Within vdW-DF3-opt1, Cu2CaBaSi2 (space group P-3m1, No. 164) (remark: doubtful: it includes the strain energy of another functional's geometry) is found to have a formation enthalpy of -0.36 eV atom⁻¹. Within DFT-PBEsol, Ga3AlIn2As4Sb2 (space group P1, No. 1) (remark: doubtful: it relaxed to a cell whose proportions differ from the given one's by over 8%) is found to have a formation enthalpy of -0.21 eV atom⁻¹. Ag5Au6Ge (space group Immm, No. 71) was studied in r²SCAN+SOC (remark: doubtful: it includes the strain energy of another functional's geometry), where its formation enthalpy equals -0.01 eV atom⁻¹. CdMgCs2SbAs (space group I212121, No. 24) was studied in DFT-r2SCAN, where its formation enthalpy equals -0.66 eV atom⁻¹. PtVTi2 (space group Ama2, No. 40) was studied in MACE-MPA-0 (machine-learned potential), where its formation enthalpy equals -0.59 eV atom⁻¹. Within DFT-r2SCAN, Zn3Cd2S4Se (space group I-4m2, No. 119) (remark: doubtful: it includes the strain energy of another functional's geometry) is found to have a formation enthalpy of -0.86 eV atom⁻¹. In2Pt2Sr (space group C2/m, No. 12) was studied in r²SCAN+SOC, where its formation enthalpy equals -0.75 eV atom⁻¹. IrCo3Ta4Ge4 (space group Pm, No. 6) was studied in DFT-r2SCAN, where its formation enthalpy equals -0.41 eV atom⁻¹. Within RPA@r²SCAN, W4ZrHf (space group F-43m, No. 216) is found to have a formation enthalpy of -0.11 eV atom⁻¹. Si5C3 (space group P3m1, No. 156) was studied in DFT-HSE06 (remark: doubtful: it includes the strain energy of another functional's geometry), where its formation enthalpy equals 0.13 eV atom⁻¹. Au3Pt2 (space group R-3m, No. 166) was studied in DFT-HSE06 (remark: doubtful: it includes the strain energy of another functional's geometry), where its formation enthalpy equals 0.01 eV atom⁻¹. Within optB86b-vdW, Ca4SeTe3 (space group Cmmm, No. 65) (remark: doubtful: it includes the strain energy of another functional's geometry) is found to have a formation enthalpy of -1.80 eV atom⁻¹. Pt2Ir (space group P-3m1, No. 164) was studied in DFT (LDA) (remark: doubtful: it includes the strain energy of another functional's geometry), where its formation enthalpy equals 0.07 eV atom⁻¹. GaCsH4 (space group Pnma, No. 62) was studied in r²SCAN+rVV10+SOC (remark: doubtful: it includes the strain energy of another functional's geometry), where its formation enthalpy equals -0.28 eV atom⁻¹. inverse perovskite Ba3GeO (space group Pnma, No. 62) was studied in r²SCAN+D3(BJ), where its formation enthalpy equals -1.56 eV atom⁻¹. Within DFT-r2SCAN, Ni4AgAl5 (space group P4/mmm) is found to have a formation enthalpy of -0.55 eV atom⁻¹. NiSc5Mg4 (space group P4/mmm, No. 123) was studied in SevenNet-0 (machine-learned potential) (remark: doubtful: it relaxed to a cell whose proportions differ from the given one's by over 8%), where its formation enthalpy equals -0.15 eV atom⁻¹. Within DFT (LDA), CrRh2 (space group Cmcm) (remark: doubtful: it includes the strain energy of another functional's geometry) is found to have a formation enthalpy of -0.10 eV atom⁻¹. Within DFT-r2SCAN, CsS3 (space group P-1, No. 2) is found to have a formation enthalpy of -0.69 eV atom⁻¹. TaZr2S6 (space group C2/m, No. 12) was studied in DFT-r2SCAN (remark: doubtful: it includes the strain energy of another functional's geometry), where its formation enthalpy equals -1.58 eV atom⁻¹. A sheet of Sb2STe2 (space group Pm, No. 6) (thickness 1 layer) was studied in MACE-MPA-0+D3(BJ) (machine-learned potential), where its formation enthalpy equals -0.11 eV atom⁻¹. Nb7C3N4 (space group P-6m2, No. 187) was studied in DFT-HSE06, where its formation enthalpy equals -0.86 eV atom⁻¹. Within DFT-r2SCAN, Ga2Ir4TiHf (space group Cmmm, No. 65) is found to have a formation enthalpy of -0.87 eV atom⁻¹. Within DFT-HSE06, Mg4Pt4ZnIn3 (space group P-43m) is found to have a formation enthalpy of -0.65 eV atom⁻¹. MoNbTaZrS8 (space group Pmm2, No. 25) was studied in r²SCAN+D3(BJ), where its formation enthalpy equals -1.28 eV atom⁻¹. CuAg3Cd2Si2Te8 (space group C2) was studied in WC (remark: doubtful: it includes the strain energy of another functional's geometry), where its formation enthalpy equals -0.04 eV atom⁻¹. AlZn3Sr2 (space group P-6m2, No. 187) was studied in BLYP (remark: doubtful: it includes the strain energy of another functional's geometry), where its formation enthalpy equals -0.37 eV atom⁻¹. GaHf4Si (space group I422, No. 97) was studied in DFT-r2SCAN, where its formation enthalpy equals -0.63 eV atom⁻¹. Within DFT (LDA), NiCrN2 (space group I-42d, No. 122) (remark: doubtful: it includes the strain energy of another functional's geometry) is found to have a formation enthalpy of -0.67 eV atom⁻¹. ScSeS (space group C2/m, No. 12) was studied in PET-MAD-S 1.6 (machine-learned potential), where its formation enthalpy equals -1.73 eV atom⁻¹. Within rev-vdW-DF2, Bi2SSeTe (space group Pm, No. 6) is found to have a formation enthalpy of -0.37 eV atom⁻¹. Within r²SCAN+SOC, In3AsS2 (space group Immm, No. 71) is found to have a formation enthalpy of -0.50 eV atom⁻¹.